Within transition-state theory on r²SCAN+rVV10, the reaction Hf(NMe2)4 → C8H23HfN4* + H* (by C-H scission; Hf(NMe2)4 = tetrakis(dimethylamido)hafnium) at a full inhibitor layer of 1-octanethiol (bound by OctSH → C8H17S* + ½ H2; 6.1 per nm²) on clean W(110) (1.48 nm² cell, gas at 10 Pa) (remark: not checked against measurements; from a constrained structure, not a true saddle; with estimated vibrations) is found to have a log10 of the prefactor of the reaction from the adsorbed state in s⁻¹ (250 °C) of 8.5 and a log10 of the rate constant of the reaction from the adsorbed state in s⁻¹ (250 °C) of -101.3.